According to DFT-r2SCAN, neutral Sn on the Na site (Sn_Na) in sodium hexafluorostannate (P3̄1m) (27-atom cell) has a mean radial displacement of the defect's first coordination shell (positive outward) of 0.036 Å and a displacement d_max of the most displaced host atom of 0.392 Å.
According to DFT-r2SCAN, a neutral Y vacancy in YMn2Ge2 (I4/mmm) (25-atom cell) has a mean radial displacement of the defect's first coordination shell (positive outward) of 0.001 Å and a displacement d_max of the most displaced host atom of 0.034 Å.